Computed values

Bi2PtRbCs (space group Cmcm, no. 63)
functional: DFT (r2SCAN)
electron effective mass: 0.25 m_0

SnAt2 (space group C2/m, no. 12)
functional: rVV10
electron effective mass: 0.17 m_0

SnMg4Te2Se3 (space group Cm, no. 8)
functional: DFT (PBEsol)
remark: doubtful
electron effective mass: 1.00 m_0

Ga5InSe2S4 (space group Cm, no. 8), 2D sheet, 2 layers
functional: rVV10
electron effective mass: 0.17 m_0

RhTeBr (space group C2/m, no. 12), 2D sheet, 2 layers
functional: r2SCAN+D3(BJ)-ATM
electron effective mass: 0.34 m_0

Au2RbCsS4 (space group P4/m, no. 83)
functional: DFT (PBEsol)
electron effective mass: 0.57 m_0

PdTl2ClBr3 (space group Amm2, no. 38)
functional: DFT (r2SCAN)
electron effective mass: 0.75 m_0

Bi4SeS3Cl4 (space group Pm, no. 6)
functional: rev-vdW-DF2
electron effective mass: 0.44 m_0

Pt2I3Br2Cl (space group P1, no. 1)
functional: DFT (r2SCAN)
electron effective mass: 0.53 m_0

MoWS3Se (space group C2/m, no. 12), 2D sheet, 3 layers
functional: DFT (LDA)
electron effective mass: 0.48 m_0

Ga3InAl2PAs5 (space group R3, no. 146)
functional: DFT (r2SCAN)
electron effective mass: 0.09 m_0

Os4Si3Ge (space group R3)
functional: DFT (PBEsol)
electron effective mass: 1.49 m_0

YSI (space group Pmmn, no. 59)
functional: rVV10
electron effective mass: 0.73 m_0

Li2HCl (space group R-3m)
functional: DFT (r2SCAN)
electron effective mass: 0.48 m_0

PbCd2HgSe4 (space group I-42m)
functional: DFT (r2SCAN)
electron effective mass: 0.98 m_0

RbCsSb2S4 (space group C2, no. 5)
functional: optPBE-vdW
electron effective mass: 0.65 m_0